Simulation summary

compound; case; method; remark; segregation energy from the same sort of site in bulk NiAl (negative if bound) (most stable site) [eV]
NiAl (CsCl structure) Σ3 (112)[1-10] STGB containing Mo substituted for Ni; 1.24 solute atoms per nm²; r2SCAN; not checked against measurements; -0.32